DFT results

CsCdInF6 (Imma) was studied in HSE06, where its calculated minimum vertical gap between the valence and conduction bands equals 5.41 eV and its calculated band-gap energy (incl. SOC) equals 5.41 eV.
Within HSE06, calcium magnesium disilicate (C2/c) is found to have a calculated minimum vertical gap between the valence and conduction bands of 6.50 eV and a calculated band-gap energy (incl. SOC) of 6.50 eV.
M'-type europium tantalate was studied in HSE06, where its calculated minimum vertical gap between the valence and conduction bands equals 3.54 eV.
Within HSE06, AcRhH6 (R-3m) is found to have a calculated minimum vertical gap between the valence and conduction bands of 3.39 eV, a calculated band-gap energy (incl. SOC) of 3.11 eV and a calculated minimum direct band gap with spin-orbit coupling of 3.34 eV.